Calculated properties

GW (G0W0@PBEsol) predicts that rhombohedral H2HfWO6 (R-3) has a computed minimum direct energy gap of 3.671 eV.

HSE06 gives SnGeO4 (P-3m1) (-2% biaxial strain in the (0001) plane) a computed minimum direct energy gap of 3.593 eV.

HSE03 gives a sheet of SnPtTe4 (+3.6% biaxial strain in its plane) a computed minimum direct energy gap of 0.776 eV.

PBEsol predicts that Co3O4 (Fd-3m) has a computed minimum direct energy gap of 0.188 eV.